First-principles data

Within HSE06 hybrid DFT, TiPdAu6 (C2/m, No. 12) is found to have an electronic DOS in a window of about ±0.4 eV centered on the Fermi energy of 0.410 states/eV per atom.
Ge3Cl8 (P2_1/c, No. 14) was studied in r2SCAN meta-GGA, where its calculated energy band gap equals 2.06 eV.
A neutral C interstitial in TiNi2Si2 (I4/mmm) (25-atom cell) was studied in BEEF-vdW, where its electronic DOS in a window of about ±0.4 eV centered on the Fermi energy equals 0.596 states/eV per atom.
A (110) slab of Sc3In2Te6 (C2/m, No. 12) (thickness t = 17.8 Å) was studied in r2SCAN meta-GGA, where its E_surf equals 0.38 J/m².
Within DFT (PBEsol), Rb2NaNiF6 (Fm-3m) (remark: doubtful) is found to have an average volume per atom of 14.5 Å³ per atom.
Within r2SCAN meta-GGA, neutral Hf_i in Hf2TaS5Te (P3m1, No. 156) (36-atom host supercell, chemical potentials taken from the elemental phases) (remark: doubtful: it includes the strain energy of another functional's geometry) is found to have a defect formation energy of -1.52 eV.
Within r2SCAN+D3(BJ), neutral V_Te (next to 2 Ga) in BiSb2GaTe6 (P1, No. 1) (30-atom supercell) is found to have a calculated width of the largest electronic gap close to EF of 0.257 eV and a calculated energy of the lowest unoccupied state relative to the highest occupied state of 0.257 eV.
Within r2SCAN+rVV10, Hf_Ta in Sn2BiTaO6 (R3, No. 146) (site fraction 1/4) is found to have a lattice parameter a of 5.541 Å, a c of 19.55 Å, a doped-site bond distance d_avg, averaged over the 6 nearest neighbours of 2.090 Å and a volume change per atom of -1.915 %.